C11H6Cl2FN (space group P-1) was studied in HSE06, where its theoretical smallest direct gap equals 4.45 eV and its theoretical band-gap energy (incl. SOC) equals 4.20 eV. Within HSE06, RaIrF6 (radium iridium fluoride) (space group R-3, rhombohedral) is found to have a theoretical smallest direct gap of 2.23 eV. Br4HIr (space group C2/c, monoclinic) was studied in HSE06, where its theoretical smallest direct gap equals 3.13 eV, its theoretical band-gap energy (incl. SOC) equals 2.95 eV and its theoretical SOC-corrected minimum direct gap equals 3.03 eV. Within HSE06, Ba4UPu3O12 (barium uranium plutonium oxide) (space group C2/m, monoclinic) is found to have a theoretical smallest direct gap of 0.64 eV.